r2SCAN meta-GGA run on amorphous In-Ga-Zn oxide (In:Ga:Zn = 1:3:6), Zn atom (bonded to 4 O; to 5 O without the defect; 3.15 Å from the defect) at an O vacancy (charge +2; the missing O was bonded to 2 Ga and 1 Zn; nearest metals Ga at 1.8 Å, Zn at 1.9 Å, Ga at 2.7 Å, In at 3.1 Å and Zn at 3.1 Å) (remark: not checked against measurements; a learned potential made the glass; without the cell's charged background, about 0.2 eV higher per unit of positive charge; with the core hole its sign may differ) finished: Zn 1s binding energy shift without final-state effects, relative to the Zn average in the defect-free film = -0.32 eV, ΔEB(Zn 1s, initial state) with respect to the same site in the defect-free cell = -0.43 eV
r2SCAN meta-GGA run on non-crystalline Ga-Zn oxide of metal composition Ga:Zn = 1:1, Zn atom (bonded to 4 O; 2.38 Å from the defect) at an O vacancy holding two H (charge +2; as one H on metal and a hydroxyl; the missing O was bonded to 2 Ga and 1 Zn; nearest metals Ga at 1.8 Å, Zn at 2.2 Å, Ga at 2.9 Å, Zn at 3.1 Å and Ga at 3.2 Å) (remark: not checked against measurements; a learned potential made the glass; without the cell's charged background, about 0.2 eV higher per unit of positive charge; with the core hole its sign may differ) finished: Zn 1s binding energy shift without final-state effects, relative to the Zn average in the defect-free film = 0.50 eV, ΔEB(Zn 1s, initial state) with respect to the same site in the defect-free cell = 0.33 eV
r2SCAN meta-GGA run on non-crystalline In-Zn oxide of metal composition In:Zn = 1:5, Zn atom (bonded to 4 O; 3.39 Å from the defect) at an O vacancy holding one H (charge +1; as H on metal; the missing O was bonded to 4 Zn; nearest metals Zn at 1.9 Å, Zn at 2.0 Å, Zn at 2.0 Å, Zn at 2.6 Å and In at 3.0 Å) (remark: not checked against measurements; a learned potential made the glass; without the cell's charged background, about 0.2 eV higher per unit of positive charge; with the core hole its sign may differ) finished: Zn 1s binding energy shift without final-state effects, relative to the Zn average in the defect-free film = 0.05 eV, ΔEB(Zn 1s, initial state) with respect to the same site in the defect-free cell = -0.17 eV
r2SCAN meta-GGA run on amorphous In-Zn oxide (In:Zn = 1:3), Zn atom (bonded to 4 O; 2.51 Å from the defect) at interstitial H (charge +1; as a hydroxyl; nearest metals Zn at 2.3 Å, Zn at 2.4 Å, Zn at 2.5 Å, Zn at 2.8 Å and In at 3.3 Å) (remark: not checked against measurements; a learned potential made the glass; includes a lasting rearrangement of the glass; without the cell's charged background, about 0.2 eV higher per unit of positive charge; with the core hole its sign may differ) finished: Zn 1s binding energy shift without final-state effects, relative to the Zn average in the defect-free film = -0.54 eV, ΔEB(Zn 1s, initial state) with respect to the same site in the defect-free cell = 0.02 eV
r2SCAN meta-GGA run on amorphous In-Ga-Zn oxide (In:Ga:Zn = 2:1:3), Zn atom (bonded to 5 O; 2.41 Å from the defect) at interstitial H (charge -1; as a hydroxyl; nearest metals Zn at 2.3 Å, Zn at 2.4 Å, Ga at 2.7 Å, Zn at 2.9 Å and Ga at 3.0 Å) (remark: not checked against measurements; a learned potential made the glass; it may ionize in a larger cell; metals trap two of the electrons, and in HSE06 such forms are almost never as stable as charge +1; without the cell's charged background, about 0.2 eV higher per unit of positive charge; with the core hole its sign may differ) finished: Zn 1s binding energy shift without final-state effects, relative to the Zn average in the defect-free film = -0.34 eV, ΔEB(Zn 1s, initial state) with respect to the same site in the defect-free cell = -0.11 eV
r2SCAN meta-GGA run on non-crystalline Ga-Zn oxide of metal composition Ga:Zn = 1:2, Zn atom (bonded to 4 O; 3.95 Å from the defect) at interstitial H (charge -1; as a hydroxyl; nearest metals Zn at 2.4 Å, Ga at 2.6 Å, Zn at 2.6 Å, Ga at 2.6 Å and Zn at 3.0 Å) (remark: not checked against measurements; a learned potential made the glass; metals trap two of the electrons, and in HSE06 such forms are almost never as stable as charge +1; without the cell's charged background, about 0.2 eV higher per unit of positive charge; with the core hole its sign may differ) finished: Zn 1s binding energy shift without final-state effects, relative to the Zn average in the defect-free film = -0.11 eV, ΔEB(Zn 1s, initial state) with respect to the same site in the defect-free cell = -0.04 eV
r2SCAN meta-GGA run on non-crystalline Ga-Zn oxide of metal composition Ga:Zn = 1:5, Zn atom (bonded to 4 O; 3.79 Å from the defect) at an O vacancy (charge +2; the missing O was bonded to 4 Zn; nearest metals Zn at 2.1 Å, Zn at 2.4 Å, Zn at 2.6 Å, Zn at 3.0 Å and Ga at 3.2 Å) (remark: not checked against measurements; a learned potential made the glass; includes a lasting rearrangement of the glass; without the cell's charged background, about 0.2 eV higher per unit of positive charge; with the core hole its sign may differ) finished: Zn 1s binding energy shift without final-state effects, relative to the Zn average in the defect-free film = -0.14 eV, ΔEB(Zn 1s, initial state) with respect to the same site in the defect-free cell = -0.01 eV
r2SCAN meta-GGA run on non-crystalline Ga-Zn oxide of metal composition Ga:Zn = 2:1, Zn atom (bonded to 4 O; 3.74 Å from the defect) at an O vacancy holding two H (charge 0; as two H on metals; the missing O was bonded to 2 Ga and 2 Zn; nearest metals Zn at 1.7 Å, Ga at 2.0 Å, Ga at 2.2 Å, Zn at 2.4 Å and Zn at 3.5 Å) (remark: not checked against measurements; a learned potential made the glass; with the core hole its sign may differ) finished: Zn 1s binding energy shift without final-state effects, relative to the Zn average in the defect-free film = -0.22 eV, ΔEB(Zn 1s, initial state) with respect to the same site in the defect-free cell = 0.12 eV